DFT results

crystal, symmetry, system, theory, remark, maximum zone-center phonon frequency (no LO-TO splitting) [cm-1], experiment
Sn3Ti2S7Se3, P3m1, -, MACE-MPA-0+D3(BJ) (machine-learned potential), without LO-TO splitting, 362, -
Ti2CuAs3, P-4m2, -, PET-OMat-S (machine-learned potential), without LO-TO splitting, 260, -
TlSeS, P2_1/c, -, PET-MAD-S 1.6 (machine-learned potential), without LO-TO splitting, 319, -
MgY3O, Pm-3m, -, r2SCAN, without LO-TO splitting, 355, -
SnOsBe, I4mm, -, r2SCAN, without LO-TO splitting, 444, -
Sn2BaGe2, I4/mmm, -, HSE06, without LO-TO splitting, 144, -
AlYCO, R-3m, -, HSE12, without LO-TO splitting, 786, -
ZrRb2ClI3Br2, Cm, uniaxial strain ε = +1% along [001], r2SCAN, without LO-TO splitting, 297, -
MgPbC2O6, R-3, keeping the BaMgC2O6 lattice, PBEsol, without LO-TO splitting, 1398, -
PdCaF6, Fm-3m, -, SevenNet-l3i5 (machine-learned potential), without LO-TO splitting, 634, -
awaruite (FeNi3), -, "+2.4% equibiaxial strain in (001), other strain components zero", EAM (force field), without LO-TO splitting, 283, -
Ca6La3SrBa2, I4mm, +3% (110) biaxial strain, PBEsol, without LO-TO splitting, 153, -
AlMn2Ge, I4mm, uniaxial strain ε = +2% along [110], HSE06, without LO-TO splitting, 470, -
BaLa2Zn2, Cmmm, -, PBEsol, without LO-TO splitting, 186, -
ZrTaC, R3m, on the lattice of TiTaC, SevenNet-l3i5 (machine-learned potential), without LO-TO splitting, 670, -
ordered GaP0.4As0.4Sb0.2, I-4m2, -, r2SCAN, without LO-TO splitting, 354, -
SrLiP, P4/nmm, -, PBEsol, without LO-TO splitting, 414, -
Sn2NbTe6, C2/m, -, rVV10, without LO-TO splitting, 172, -
K2PtS2, Cmc21, at 2 GPa, PBEsol, without LO-TO splitting, 363, -
ordered Ba1.5Sr0.5Ag2Se3, Cm, -1% (100) biaxial strain, PET-OMat-S (machine-learned potential), without LO-TO splitting, 167, -
GaAuLaCa, F-43m, -, r2SCAN, without LO-TO splitting, 170, -
ScSb2Se2S2Br, C2/m, uniaxial strain ε = +2% along [010], LDA, without LO-TO splitting, 286, -
SnGeSiO6, P312, -, SOGGA11, without LO-TO splitting, 748, -
paramontroseite VO2, Pnma, -2% biaxial strain in the (001) plane, MACE-MPA-0 (machine-learned potential), without LO-TO splitting, 685, "unstrained VO2 (low-temperature phase, P21/c): highest zone-centre phonon 710 cm⁻¹ (infrared-active, E perpendicular to a_m, infrared spectroscopy)"
Nb2S, P4/nmm, -, r²SCAN+D3(BJ), without LO-TO splitting, 323, -
PtZn3, Pmm2, -, LDA, without LO-TO splitting, 250, -
PtBaSeO6, P312, -, r²SCAN+D3(BJ), without LO-TO splitting, 704, -
TlPF4, C2, -, PBEsol, without LO-TO splitting, 749, -
ZnAlSbTe, R3m, -, r2SCAN, without LO-TO splitting, 320, -
Sc2SeP, P6_3/mmc, -, PBEsol, without LO-TO splitting, 371, -
SrPd2SiP, I4mm, -, PBEsol, without LO-TO splitting, 356, -
AgNiCo, Imm2, keeping the CoNiCu lattice, PBEsol, without LO-TO splitting, 334, -